First-principles data

DFT (r2SCAN) gives an O atom (bonded to 1 In, 1 Ga and 2 Zn; 3.16 Å from the defect) at an O vacancy holding one H (charge -1; as H on metal; the missing O was bonded to 1 In and 2 Zn; nearest metals Zn at 1.9 Å, In at 2.2 Å, Zn at 2.4 Å, Ga at 3.0 Å and Zn at 3.5 Å) in am-InGaZnO₄ (remark: such values missed their lab check; a learned potential made the glass; metals trap two of the electrons, and in HSE06 such forms are almost never as stable as charge +1) a ¹⁷O QCC (C_Q) of -2.66 MHz and a η (EFG) of 0.57.